Computed values

compound	system	method	remark	result
Si2H6/Si(100)-(2×1)-H (one H bonded to each dimer atom)	molecularly adsorbed at 0.85 per nm²	r2SCAN+rVV10	-	shortest nonbonded Si···H distance between adsorbate Si and surface H 2.81 Å; largest change in Si–Si bond distance upon adsorption 0.014 Å; maximum change in Si–H bond length upon adsorption 0.004 Å
SiF4 on H-terminated 4H-SiC(0001), all top-layer Si dangling bonds capped by H	molecularly adsorbed at 1.02 per nm²	r2SCAN+rVV10	-	shortest nonbonded Si···H distance between adsorbate Si and surface H 2.83 Å; maximum change in Si–F bond length upon adsorption 0.001 Å
trisilylamine adsorbed on AlN(0001), with NH2 on three in four of the top Al atoms and NH3 on the rest	coverage 1.00 per nm², intact	r2SCAN+rVV10	the slab has an unscreened polarization field	shortest nonbonded Si···H distance between adsorbate Si and surface H 3.05 Å
SiH4 on the (101) surface of α-cristobalite SiO2 carrying 4.9 Si–CH3 groups per nm²	molecularly adsorbed at 0.61 per nm²	r2SCAN+rVV10	-	shortest nonbonded Si···H distance between adsorbate Si and surface H 2.97 Å; maximum change in Si–H bond length upon adsorption 0.002 Å
SiH3(NMe2) adsorbed on Si0.5Ge0.5(100)-(2×1), with one H on each dimer atom	molecularly adsorbed at 0.82 per nm²	r2SCAN+rVV10	one random arrangement of the alloy	shortest nonbonded Si···H distance between adsorbate Si and surface H 2.95 Å